compound & space group & system & method & remark & enthalpy of formation [eV per atom] \\
\hline
In$_3$Ga$_2$Al$_2$As$_7$ & R3m, no. 160 & - & MACE-MPA-0 (machine-learned potential) & - & -0.31 \\
Ba$_5$Ta$_2$Nb$_2$O$_{15}$ & P-3m1, no. 164 & - & DFT (PBE) & doubtful: it includes the strain energy of another functional's geometry & -2.92 \\
KNaPd4O6 & R3m & - & MACE-MPA-0 (machine-learned potential) & - & -0.89 \\
ordered In$_{0.125}$Ga$_{0.125}$Sc$_{0.75}$N & Fmm2, no. 42 & - & DFT (PBE) & - & -1.33 \\
CoNb$_3$S$_6$ & P6$_3$22, no. 182 & - & PET-OMat-S (machine-learned potential) & - & -1.01 \\
BiSb3Te6 & Cm & sheet, 1 layer & PBE+D3(BJ) & - & -0.06 \\
ordered In$_{0.25}$Ga$_{0.75}$Se$_{0.75}$S$_{0.25}$ & P3m1, no. 156 & - & PET-MAD-S 1.6+D3(BJ) (machine-learned potential) & - & -0.69 \\
Ta$_3$Nb$_2$VAsP$_5$ & Cm, no. 8 & - & DFT (PBEsol) & - & -0.95 \\
ordered Mg$_{0.5}$Zn$_{0.5}$Si$_{0.5}$Ge$_{0.5}$O$_3$ & R3, no. 146 & - & DFT (PBE) & - & -2.10 \\
PtSeTe & P-3m1, no. 164 & - & r2SCAN meta-GGA & doubtful: it includes the strain energy of another functional's geometry & -0.39 \\
PdTeSe & P3m1 & - & SevenNet-l3i5 (machine-learned potential) & - & -0.31 \\
SnGeCSi$_2$ & Cm, no. 8 & - & MACE-MPA-0 (machine-learned potential) & - & 0.30 \\